DFT results

| Compound | System | Method | Remark | Result |
|---|---|---|---|---|
| near-interface V_O, SiO₂ on Si-strained Si₀.₇₅Ge₀.₂₅(001) | depth 0.2 Å in Si₀.₇₅Ge₀.₂₅ from interface 2, 2 Si nearest neighbours | HSE06 hybrid DFT | one site in one model; a charge may be bound only by the small cell | net spin moment (charge state +1) 1 μB; shortest distance across the vacancy, Si-Si (charge state +1) 3.58 Å; largest Hirshfeld spin of one atom, on Si (charge state +1) 0.28 μB |
| amorphous SiO2 with 4.1 OH per nm² | tetrakis(dimethylamido)hafnium adsorbed on a full inhibitor layer of butyl(dimethylamino)dimethylsilane (bound by SiMe2(nBu)(NMe2) + H* → SiC6H15* + C2H7N; 2.1 per nm²), less one molecule per cell,, 1.45 nm² cell | HSE06-D3(BJ)//r2SCAN+rVV10 | not checked against measurements; one patch of a glass that a learned potential made; the slab has a lower form | molecular adsorption energy (negative if bound) -1.20 eV |
| the gas-phase dissociation Hf(MeCp)2⁻ → Hf(MeCp) + MeCp⁻ | - | ωB97M-V//ωB97X-D3(BJ) | not checked against measurements; more diffuse functions might bind the anion more | dissociation energy at 0 K 2.95 eV |
| intermediate for Ge-Si bond breaking in wet etching of SiGe by aqueous OH⁻ (cluster model GeH₃-SiH₃) | 3 further explicit waters, etchant at 1 mol/L, direct path with no adduct; at this point: with the bond broken and a new group on the center | ωB97M-V/SMD//B3LYP-D4 | - | intrinsic atomic orbital charge on the central Ge 0.81 e; intrinsic atomic orbital charge on the leaving Si -0.28 e; Ge-O Wiberg bond order (new bond) 0.73 |
| 4H-SiC | (Mg_Si–Cl_C) defect complex, 4H polytype, -1 charge state, C1 symmetry | PBEsol at r2SCAN's lattice | - | mean distance from Mg to 3 C neighbours (for the defect's Mg) 2.024 Å |
| gas-phase reaction MoCpEt(CO)3 + NH3 → MoCp(NH2)(CO)3 + C2H6 | - | transition-state theory on PBE0-D3(BJ) | not checked against measurements; the barrier from the reactants' complex may be much higher | log10 of the rate per molecule in s⁻¹ under 100 Pa of the co-reactant (200 °C) -21.2; log10 of the rate per molecule in s⁻¹ under 100 Pa of the co-reactant (300 °C) -17.0; log10 of the rate per molecule in s⁻¹ under 100 Pa of the co-reactant (400 °C) -14.0 |
| gaseous Cu(S2CNMe2)2 | from the crystal with space group C2/c, 4 formula units per primitive cell | rev-vdW-DF2 | - | dipole moment 0.00 D; lowest harmonic wavenumber 8 cm-1; mean Cu-S bond length 2.314 Å |
| amorphous oxide with a metal composition of In:Ga:Zn = 1:2:1 | Ga atom (bonded to 4 O; 3.48 Å from the defect) at an O vacancy holding two H (charge 0; as two H on metals; the missing O was bonded to 1 In, 2 Ga and 1 Zn; nearest metals Zn at 1.9 Å, Ga at 2.0 Å, In at 2.2 Å, Ga at 3.0 Å and Ga at 3.2 Å) | r2SCAN meta-GGA | not checked against measurements; a learned potential made the glass; includes a lasting rearrangement of the glass; with the core hole its sign may differ | initial-state Ga 1s binding-energy shift (relative to its element's mean in the defect-free film) -0.05 eV; initial-state Ga 1s binding-energy shift (relative to the same atom without the defect) -0.23 eV |